DFT results

Within r²SCAN+rVV10 with PBEsol's Born charges and ε∞, a rutile cell of 8 TiO₂ formula units in which hafnium replaces 1 of the titanium atoms ((001) film at +2% biaxial strain, space group C2, the ideal rutile cell's axes a ≤ b, single domain at 0 K and fixed strain) (remark: this method missed its lab check; functionals disagree on how polar it is; the cell is polar, so this may be a frozen ferroelectric's response; undoped rutile TiO2 comes out much too soft) is found to have a lowest principal static permittivity of 166, a middle principal static permittivity of 186 and a highest principal static permittivity of 286.
Within PBEsol, TiO₂ in the rutile structure ((111) film strained 25% of the way to the lattice of SnO2, space group C2, the ideal rutile cell's axes a ≤ b, single domain at 0 K and fixed strain) (remark: the same calculation in r2SCAN+rVV10 missed its lab check; its symmetry isn't settled; undoped rutile TiO2 comes out much too soft) is found to have a lowest principal static permittivity of 181, a middle principal static permittivity of 188 and a highest principal static permittivity of 910.
Within PBEsol, rutile TiO2 with 1 Al for Ti and 1 V for Ti in 16 formula units (lowest arrangement found, stress-free, space group Cm, the ideal rutile cell's axes a ≤ b, single domain at 0 K and fixed strain) (remark: the same calculation in r2SCAN+rVV10 missed its lab check; the cell is polar, so this may be a frozen ferroelectric's response; undoped rutile TiO2 comes out much too soft) is found to have a lowest principal static permittivity of 139, a middle principal static permittivity of 219 and a highest principal static permittivity of 301.
a TiO₂/GeO₂ superlattice (rutile phase, (100) stacking) (1 and 3 cation planes in turn, stress-free, space group P2/m, the ideal rutile cell's axes, single domain at 0 K and fixed strain) was studied in LDA (remark: the same calculation in r2SCAN+rVV10 missed its lab check; undoped rutile TiO2 comes out much too soft), where its lowest principal static permittivity equals 18.1, its middle principal static permittivity equals 21.6 and its highest principal static permittivity equals 60.1.
Te-substituted anatase TiO₂ (1 Te on Ti sites per 16 formula units) (stress-free, space group C2, the ideal anatase cell's axes a ≤ b, single domain at 0 K and fixed strain) was studied in r²SCAN+rVV10 with PBEsol's Born charges and ε∞ (remark: this method missed its lab check; functionals give different space groups; the gap is narrow, which makes responses unsure), where its lowest principal static permittivity equals 37.0, its middle principal static permittivity equals 69.6 and its highest principal static permittivity equals 88.3.
Within LDA, MgO in the rock-salt structure with Be occupying 1 of the 16 Mg sites in the cell ((001) film clamped to the lattice of VN, space group Cm, pseudocubic axes a ≤ b, single domain at 0 K and fixed strain) (remark: the same calculation in r2SCAN+rVV10 missed its lab check; r2SCAN+rVV10 misses the rise in permittivity seen in real (Be,Mg)O films) is found to have a lowest principal static permittivity of 9.86, a middle principal static permittivity of 10.9 and a highest principal static permittivity of 13.0.
Within r²SCAN+rVV10 with PBEsol's Born charges and ε∞, rutile-structured TiO₂ with 1 calcium substituted for titanium and 1 missing oxygen atom per 16 formula units (lowest arrangement found, stress-free, space group Fmm2, the ideal rutile cell's axes a ≤ b, single domain at 0 K and fixed strain) (remark: this method missed its lab check; the rutile cell can't hold a distortion that may lower it; undoped rutile TiO2 comes out much too soft) is found to have a lowest principal static permittivity of 31.9, a middle principal static permittivity of 162 and a highest principal static permittivity of 190.
Within PBEsol, (In + Ta)-doped rutile TiO₂ (8-f.u. cell, Ti sites substituted with 2 In and 2 Ta) (lowest arrangement found, stress-free, space group Ima2, the ideal rutile cell's axes a ≤ b, single domain at 0 K and fixed strain) (remark: the same calculation in r2SCAN+rVV10 missed its lab check; undoped rutile TiO2 comes out much too soft) is found to have a lowest principal static permittivity of 24.6, a middle principal static permittivity of 96.7 and a highest principal static permittivity of 172.
(Ca + Ta)-doped rutile TiO₂ (8-f.u. cell, Ti sites substituted with 1 Ca and 2 Ta) (lowest arrangement found, stress-free, space group Cm, the ideal rutile cell's axes a ≤ b, single domain at 0 K and fixed strain) was studied in r²SCAN+rVV10 with PBEsol's Born charges and ε∞ (remark: this method missed its lab check; the cell is polar, so this may be a frozen ferroelectric's response; undoped rutile TiO2 comes out much too soft), where its lowest principal static permittivity equals 61.2, its middle principal static permittivity equals 109 and its highest principal static permittivity equals 116.
Ruddlesden-Popper Sr₃Ti₂O₇ with 1 Sr replaced by La and 1 Ti replaced by Sc per 2 formula units (lowest arrangement found, stress-free, space group P1, the ideal Ruddlesden-Popper cell's axes a ≤ b, single domain at 0 K and fixed strain) was studied in PBEsol (remark: the same calculation in r2SCAN+rVV10 missed its lab check; the cell is polar, so this may be a frozen ferroelectric's response), where its lowest principal static permittivity equals 24.9, its middle principal static permittivity equals 55.0 and its highest principal static permittivity equals 99.4.
rutile TiO2 with 2 Zr for Ti in 8 formula units (one quasi-random cell, stress-free, space group P1, the ideal rutile cell's axes a ≤ b, single domain at 0 K and fixed strain) was studied in r²SCAN+rVV10 with PBEsol's Born charges and ε∞ (remark: this method missed its lab check; the cell is polar, so this may be a frozen ferroelectric's response; undoped rutile TiO2 comes out much too soft), where its lowest principal static permittivity equals 97.5, its middle principal static permittivity equals 104 and its highest principal static permittivity equals 151.
a rutile cell of 8 TiO₂ formula units in which zirconium replaces 1 of the titanium atoms ((001) film at -2% biaxial strain, space group C2/m, the ideal rutile cell's axes a ≤ b, single domain at 0 K and fixed strain) was studied in PBEsol (remark: the same calculation in r2SCAN+rVV10 missed its lab check; functionals disagree on whether it's polar; undoped rutile TiO2 comes out much too soft), where its lowest principal static permittivity equals 125, its middle principal static permittivity equals 157 and its highest principal static permittivity equals 422.
rutile-structured TiO₂ with 2 erbium substituted for titanium and 1 missing oxygen atom per 16 formula units (lowest arrangement found, stress-free, space group P1, the ideal rutile cell's axes a ≤ b, single domain at 0 K and fixed strain) was studied in LDA (remark: the same calculation in r2SCAN+rVV10 missed its lab check; the rutile cell can't hold a distortion that may lower it; the cell is polar, so this may be a frozen ferroelectric's response; undoped rutile TiO2 comes out much too soft), where its lowest principal static permittivity equals 36.0, its middle principal static permittivity equals 72.7 and its highest principal static permittivity equals 190.
rutile TiO2 with 2 Y for Ti and 1 O vacancy in 8 formula units (lowest arrangement found, (110) film clamped to the lattice of SnO2, space group Imm2, the ideal rutile cell's axes a ≤ b, single domain at 0 K and fixed strain) was studied in r²SCAN+rVV10 with PBEsol's Born charges and ε∞ (remark: this method missed its lab check; for one orientation of the dopants; undoped rutile TiO2 comes out much too soft), where its lowest principal static permittivity equals 13.8, its middle principal static permittivity equals 55.2 and its highest principal static permittivity equals 61.5.
rutile TiO2 with 1 Sc for Ti and 1 P for Ti in 8 formula units (lowest arrangement found, stress-free, space group Cm, the ideal rutile cell's axes a ≤ b, single domain at 0 K and fixed strain) was studied in PBEsol (remark: the same calculation in r2SCAN+rVV10 missed its lab check; a very soft mode makes the permittivity uncertain along one axis; the cell is polar, so this may be a frozen ferroelectric's response; undoped rutile TiO2 comes out much too soft), where its lowest principal static permittivity equals 83.6, its middle principal static permittivity equals 131 and its highest principal static permittivity equals 193.
Within r²SCAN+rVV10 with PBEsol's Born charges and ε∞, perovskite-type SrTiO₃ in which lanthanum replaces 1 of the strontium atoms and aluminum replaces 1 of the titanium atoms in 4 formula units (lowest arrangement found, (001) film at +1% biaxial strain, space group P1, pseudocubic axes a ≤ b, single domain at 0 K and fixed strain) (remark: this method missed its lab check; for one orientation of the dopants; the cell is polar, so this may be a frozen ferroelectric's response; omits the quantum motion that keeps real SrTiO3 non-polar) is found to have a lowest principal static permittivity of 56.4, a middle principal static permittivity of 160 and a highest principal static permittivity of 266.
Within LDA, perovskite SrTiO3 with 1 Hf for Ti in 4 formula units ((001) film at +2% biaxial strain, space group P1, pseudocubic axes a ≤ b, single domain at 0 K and fixed strain) (remark: the same calculation in r2SCAN+rVV10 missed its lab check; for one orientation of the dopants; the cell is polar, so this may be a frozen ferroelectric's response; omits the quantum motion that keeps real SrTiO3 non-polar) is found to have a lowest principal static permittivity of 52.2, a middle principal static permittivity of 64.5 and a highest principal static permittivity of 101.
Within r²SCAN+rVV10 with PBEsol's Born charges and ε∞, perovskite-type SrTiO₃ in which tantalum replaces 1 of the titanium atoms and nitrogen replaces 1 of the oxygen atoms in 8 formula units (lowest arrangement found, stress-free, space group P1, pseudocubic axes a ≤ b ≤ c, single domain at 0 K and fixed strain) (remark: this method missed its lab check; a very soft mode makes the permittivity uncertain along one axis; the cell is polar, so this may be a frozen ferroelectric's response; omits the quantum motion that keeps real SrTiO3 non-polar) is found to have a lowest principal static permittivity of 107, a middle principal static permittivity of 254 and a highest principal static permittivity of 350.
Within LDA, a (001) superlattice of anatase TiO2 and SiO2 (3 and 1 cation planes in turn, stress-free, space group C2, the ideal anatase cell's axes a ≤ b, single domain at 0 K and fixed strain) (remark: the same calculation in r2SCAN+rVV10 missed its lab check) is found to have a lowest principal static permittivity of 13.6, a middle principal static permittivity of 18.3 and a highest principal static permittivity of 21.7.
Within PBEsol, perovskite SrTiO₃ with 4 Sr replaced by Ba in a supercell of 8 formula units (one quasi-random cell, (001) film at +2% biaxial strain, space group Ama2, pseudocubic axes a ≤ b, single domain at 0 K and fixed strain) (remark: the same calculation in r2SCAN+rVV10 missed its lab check; for one orientation of the dopants; the cell is polar, so this may be a frozen ferroelectric's response; omits the quantum motion that keeps real SrTiO3 non-polar) is found to have a lowest principal static permittivity of 30.4, a middle principal static permittivity of 57.9 and a highest principal static permittivity of 112.
Within r²SCAN+rVV10 with PBEsol's Born charges and ε∞, Lu-doped, O-deficient anatase TiO₂ (2 Lu_Ti + 1 V_O in 12 f.u.) (lowest arrangement found, stress-free, space group P1, the ideal anatase cell's axes a ≤ b, single domain at 0 K and fixed strain) (remark: this method missed its lab check) is found to have a lowest principal static permittivity of 20.6, a middle principal static permittivity of 34.5 and a highest principal static permittivity of 49.0.
Within PBEsol, perovskite CaTiO3 ((111) film at -2% biaxial strain, space group P21/c, pseudocubic axes a ≤ b ≤ c, single domain at 0 K and fixed strain) (remark: the same calculation in r2SCAN+rVV10 missed its lab check; r2SCAN+rVV10 overestimates undoped CaTiO3's permittivity) is found to have a lowest principal static permittivity of 119, a middle principal static permittivity of 275 and a highest principal static permittivity of 287.
Within PBEsol, MgO in the rock-salt structure with Be occupying 2 of the 16 Mg sites in the cell (one quasi-random cell, (111) film at -2% biaxial strain, space group P1, pseudocubic axes a ≤ b ≤ c, single domain at 0 K and fixed strain) (remark: the same calculation in r2SCAN+rVV10 missed its lab check; r2SCAN+rVV10 misses the rise in permittivity seen in real (Be,Mg)O films) is found to have a lowest principal static permittivity of 9.39, a middle principal static permittivity of 10.5 and a highest principal static permittivity of 10.7.
perovskite SrTiO₃ with 3 Sr replaced by Ba in a supercell of 4 formula units (lowest arrangement found, (001) film clamped to the lattice of SrMoO3, space group Pm, pseudocubic axes a ≤ b, single domain at 0 K and fixed strain) was studied in LDA (remark: the same calculation in r2SCAN+rVV10 missed its lab check; functionals disagree over twofold along one direction; for one orientation of the dopants; the cell is polar, so this may be a frozen ferroelectric's response; omits the quantum motion that keeps real SrTiO3 non-polar), where its lowest principal static permittivity equals 78.0, its middle principal static permittivity equals 157 and its highest principal static permittivity equals 203.